[r2SCAN+DMFT at 600 K, paramagnetic] AlNiY3Te7 (space group P6_3, No. 173): gap of the paramagnet by DMFT = 0.0 eV
[r2SCAN+rVV10] Bi2In2La (space group Cmcm, No. 63): volume = 29.6 Å³/atom
[diffusion Monte Carlo on cohesion (with LDA's fixed nodes)] AlTeI (space group P2_1/c, No. 14): cohesive energy by diffusion Monte Carlo = 3.16 eV per atom
[diffusion Monte Carlo on cohesion (with LDA's fixed nodes, against r2SCAN)] NaIO3 (space group Pnma): correction by diffusion Monte Carlo to the cohesive energy = -0.16 eV per atom
[DFT (r2SCAN)] La2CoSi (space group P21/m): theoretical band gap = 0.00 eV
[the Wannier-Mott model (on r2SCAN's masses and permittivity)] ordered Mg0.5Cd0.5Se (space group P-4m2, No. 115) (remark: by the Wannier-Mott model): binding energy of the lowest singlet exciton on G0W0's levels = 0.061 eV
[DFT (r2SCAN)] inverse trirutile WCr2O6 (space group P4_2/mnm, No. 136): net magnetic moment = 0.00 μB/atom
[the RPA on the volume (on r2SCAN's orbitals)] GaZnAgTe3 (space group Cm, No. 8): volume by the RPA = 29.72 Å³ per atom